DFT results

formula & symmetry & functional & remark & result \\
\hline
Hg$_2$SbPO$_4$I$_2$ & Pm, no. 6 & r2SCAN+D3(BJ) & doubtful & reciprocal of the direction-averaged inverse hole effective mass 1.213 mₑ \\
BeOsGe & I4mm, no. 107 & DFT-r2SCAN & doubtful & reciprocal of the direction-averaged inverse hole effective mass 0.257 mₑ \\
CsLi$_2$N & P1, no. 1 & PBEsol+SOC & - & reciprocal of the direction-averaged inverse hole effective mass 1.315 mₑ \\
RbCsAuBi & Ama2, no. 40 & mBEEF & doubtful & reciprocal of the direction-averaged inverse hole effective mass 1.451 mₑ \\
Rb$_2$TeBr$_3$Cl$_3$ & Cm, no. 8 & DFT-r2SCAN & - & reciprocal of the direction-averaged inverse hole effective mass 1.503 mₑ; ω$_{max}$(Γ) of the simulation cell 260.5 1/cm; energy relative to the composition-weighted average of Rb$_2$TeBr$_6$ and Rb$_2$TeCl$_6$ in their I4/m forms 4.897 meV per atom \\
KHI$_2$ & I4/mcm, no. 140 & PBEsol+D3(BJ) & - & reciprocal of the direction-averaged inverse hole effective mass 0.653 mₑ \\
sodium tellurite (Na$_2$TeO$_3$) & P321, no. 150 & r2SCAN+D3(BJ) & - & reciprocal of the direction-averaged inverse hole effective mass 4.293 mₑ \\
ordered Ga$_{0.625}$Al$_{0.375}$Sb & P3m1, no. 156 & EV93 & - & reciprocal of the direction-averaged inverse hole effective mass 0.123 mₑ \\
BaMg$_2$Bi$_2$O$_8$ & R$\bar{3}$, no. 148 & DFT-r2SCAN & doubtful & reciprocal of the direction-averaged inverse hole effective mass 1.337 mₑ \\
sodium tetraiodoaluminate (NaAlI$_4$) & I$\bar{4}$, no. 82 & DFT-r2SCAN & doubtful & reciprocal of the direction-averaged inverse hole effective mass 2.179 mₑ \\
Ba$_4$Bi$_3$SbO$_{10}$ & P1, no. 1 & DFT-PBEsol & - & reciprocal of the direction-averaged inverse hole effective mass 1.644 mₑ; VRH shear modulus G 24.35 GPa; polycrystalline Young's modulus (Hill) 62.75 GPa; ω$_{max}$(Γ) of the simulation cell 622.7 1/cm; energy relative to the composition-weighted average of Ba$_2$Bi$_2$O$_5$ and Ba$_2$Sb$_2$O$_5$ in their P21/c forms -4.771 meV per atom; VRH Poisson's ratio 0.289 \\
AgAlSTe & Cc & DFT-HSE06 & doubtful & reciprocal of the direction-averaged inverse hole effective mass 0.419 mₑ \\